Calculated properties

[DFT-PBEsol] AlIn3Se4 [Pm-3m], on the lattice of AlIn3Te4 (remark: without LO-TO splitting): top optical phonon = 110 cm-1
[DFT-PBEsol] Tl2PdHgCl6 [C2/m, monoclinic] (remark: without LO-TO splitting): top optical phonon = 352 cm-1
[DFT-PBEsol] MgZn2S3 [Cmc21, orthorhombic] (remark: without LO-TO splitting): top optical phonon = 349 cm-1
[DFT-HSE06] Na2AgAuSe2 [P-6m2], on the lattice of Na2AgAuTe2 (remark: without LO-TO splitting): top optical phonon = 151 cm-1
[DFT-r2SCAN] Fe3AlNi2 [P3m1, trigonal] (remark: without LO-TO splitting): top optical phonon = 362 cm-1
[PET-OMat-S (machine-learned potential)] InGa3PSb3 [P3m1, trigonal] (remark: without LO-TO splitting): top optical phonon = 317 cm-1
[DFT-r2SCAN] CaPbSeO6 [P312, trigonal] (remark: without LO-TO splitting): top optical phonon = 669 cm-1
[DFT-HSE06] Ir3In [Pm-3m, cubic], using the Pt3In cell parameters (remark: without LO-TO splitting): top optical phonon = 182 cm-1
[SevenNet-0 (machine-learned potential)] CaInFeF6 [P3m1] (remark: without LO-TO splitting): top optical phonon = 464 cm-1
[DFT-r2SCAN] In3Al2P3As2 [Imm2, orthorhombic], biaxially strained by -2% in the (001) plane (remark: without LO-TO splitting): top optical phonon = 431 cm-1
[WC] LiCo2Si [Fm-3m] (remark: without LO-TO splitting): top optical phonon = 551 cm-1
[rev-vdW-DF2] 1T-tantalum diselenide, uniaxial [1-100] strain of -1% (remark: without LO-TO splitting): top optical phonon = 262 cm-1
[PET-OMAD-S (machine-learned potential)] HgCd2S3 [I-4m2] (remark: without LO-TO splitting): top optical phonon = 279 cm-1
[DFT-r2SCAN] Ga7As6Bi [I-4m2, tetragonal] (remark: without LO-TO splitting): top optical phonon = 275 cm-1
[PET-OMAD-S (machine-learned potential)] Zr4RuCu [Cmmm], +0.5% biaxial strain in the (100) plane (remark: without LO-TO splitting): top optical phonon = 218 cm-1
[DFT-r2SCAN] Ta3Pt4Cu [Pmmm, orthorhombic], using the Ta3Ru4Cu cell parameters (remark: without LO-TO splitting): top optical phonon = 254 cm-1
[DFT-HSE06] LiCuGa2Se2S2 [C2, monoclinic] (remark: without LO-TO splitting): top optical phonon = 384 cm-1
[r2SCAN+rVV10] HfSe2 (hafnium diselenide) [R-3m, rhombohedral], using the TiSe2 cell parameters (remark: without LO-TO splitting): top optical phonon = 247 cm-1
[PET-MAD-S 1.6 (machine-learned potential)] Sc4CS3 [Cmmm, orthorhombic] (remark: without LO-TO splitting): top optical phonon = 465 cm-1
[DFT-PBEsol] Ca3PBr3 [Pm-3m, cubic] (remark: without LO-TO splitting): top optical phonon = 227 cm-1
[MACE-MPA-0 (machine-learned potential)] Hf2NbC3 [P-3m1, trigonal] (remark: without LO-TO splitting): top optical phonon = 639 cm-1
[DFT (LDA)] MgAgP [P4/nmm] (remark: without LO-TO splitting): top optical phonon = 340 cm-1
[MACE-MPA-0 (machine-learned potential)] Ta2NbWRu2 [Cmmm], at 15 GPa (remark: without LO-TO splitting): top optical phonon = 241 cm-1
[PET-OMat-S (machine-learned potential)] TiRhCuGa [F-43m], -1.2% biaxial strain in the (111) plane (remark: without LO-TO splitting): top optical phonon = 236 cm-1